Within rVV10, Zr3S5Te [No. 156] (-1.5% uniaxial strain along [11-20]) is found to have a softest optical mode frequency at q = 0 (negative if unstable) of 21.78 1/cm.
Within HSE06, BeCdSe2 [No. 31] is found to have a softest optical mode frequency at q = 0 (negative if unstable) of 42.70 1/cm.
Within r²SCAN, Ni2AuIn [No. 123] (on the lattice of Pd2AuIn) is found to have a softest optical mode frequency at q = 0 (negative if unstable) of 56.08 1/cm.
MgYSn2 [No. 123] was studied in HSEsol, where its softest optical mode frequency at q = 0 (negative if unstable) equals 87.47 1/cm.
BaMgOPo [P63mc] (+2% biaxial strain in the (0001) plane) was studied in PET-MAD-S 1.6 (machine-learned potential), where its softest optical mode frequency at q = 0 (negative if unstable) equals 40.21 1/cm.
Within HSE06, HfNb2N [No. 129] is found to have a softest optical mode frequency at q = 0 (negative if unstable) of 75.02 1/cm.
TeSe3O8 [No. 40] (-1% uniaxial strain along [010]) was studied in r2SCAN+D3(BJ), where its softest optical mode frequency at q = 0 (negative if unstable) equals 33.52 1/cm.
Within optB88-vdW, BFCl2 [No. 63] (at 3 GPa) is found to have a softest optical mode frequency at q = 0 (negative if unstable) of 67.62 1/cm.
Within r²SCAN, zircon scandium vanadate (at 6 GPa) is found to have a softest optical mode frequency at q = 0 (negative if unstable) of 68.48 1/cm.
Within PBEsol, LaAuOS [No. 129] is found to have a softest optical mode frequency at q = 0 (negative if unstable) of -117.9 1/cm.
Ti2CoPb [No. 216] was studied in SevenNet-0 (machine-learned potential), where its softest optical mode frequency at q = 0 (negative if unstable) equals 77.78 1/cm.
When Ga2S3 (γ, F-43m) is measured, the electronic permittivity is 5.8 (298 K, infrared reflectivity). Within r²SCAN, hexagonal gallium(III) sulfide is found to have a softest optical mode frequency at q = 0 (negative if unstable) of 45.09 1/cm, a relative permittivity ε_r (electronic contribution, averaged over directions) of 5.461 and a polarization-averaged long-wavelength refractive index of 2.337.